Simulation summary

MgGa2SiAs4 (I-42m), Tm on Mg's site, in the growth that favours it most
functional: r2SCAN with HSE06 band edges
formation energy E<sub>f</sub> of the defect with charge +1 for a Fermi level at the top of the valence band: 1.19 eV
formation energy E<sub>f</sub> of the defect with charge 0 for a Fermi level at the top of the valence band: 2.73 eV

half-Heusler NbRuSb, As-for-Sb substitution, under the most favorable growth conditions for the defect
functional: r2SCAN with HSE06 band edges
formation energy E<sub>f</sub> of the defect with charge 0 for a Fermi level at the top of the valence band: 0.24 eV